Within BLYP, cubic perovskite potassium bismuthate is found to have a D(E) averaged from about 0.2 eV below to about 0.2 eV above EF of 0.647 states/eV per atom.
AgCl6CsInRb in F-43m, No. 216 was studied in DFT (PBEsol), where its ρ_calc equals 3.920 g/cm3, its average nearest-neighbor distance ⟨dNN⟩ equals 2.766 Å, its cell length a equals 10.35 Å and its average Cl-site bond length (2 nearest neighbors) equals 2.587 Å.